orthorhombic BaLu$_2$NiO$_5$ in Immm was studied in HSE06, where its density equals 8.706 g/cm³, its mean distance to the nearest neighbour equals 2.188 Å, its lattice constant a equals 3.741 Å, its lattice constant b equals 5.690 Å, its lattice constant c equals 11.22 Å and its mean distance from Lu to its 7 nearest neighbours equals 2.321 Å. The (10-10) surface of Mg6La2Ge3 in P-62m (7.1 Å film) was studied in HSE06, where its calculated band gap equals 0.00 eV. Within DD-r2SCANH, LiNbO3-type magnesium titanium trioxide in R3c is found to have a calculated widest gap near the Fermi level of 5.834 eV and a calculated gap between filled and empty levels of 5.834 eV. Measurements on MgTiO3 (R-3) find a band gap of 3.7 eV (298 K). Within r2SCAN+rVV10, a 2D sheet of monoclinic MnNi$_2$S$_6$ in C2/m (2-layer stack) is found to have a cleavage energy of 0.35 J/m². monoclinic Ba$_3$SrPt$_4$Te$_4$ in C2/m was studied in PBEsol, where its volume equals 27.5 Å³ per atom. The (0001) facet of rhombohedral Ir$_3$Cu$_2$ in R-3m (slab thickness = 10.7 Å) was studied in BEEF-vdW (remark: doubtful: it includes the strain energy of another functional's geometry), where its surface energy equals 2.18 J/m². The (010) surface of AgMnBr3 in C2/m (12.2 Å film) was studied in HISS, where its calculated band gap equals 4.39 eV. ZrGe in Pnma was studied in PET-OMat-S (machine-learned potential), where its formation energy equals -0.81 eV per atom.